Task: estimate the r2SCAN result for RbKZnTe (F-43m).
Answer: conduction-band effective mass 0.42 m_0